[BLYP] Sc6Sb5Se (C2/m): D(E) averaged from about 0.4 eV below to about 0.4 eV above EF = 0.313 states/eV per atom
[HSE06] InAu5Sb2 (P21/m), (100) surface, 9.7 Å film: work function = 4.57 eV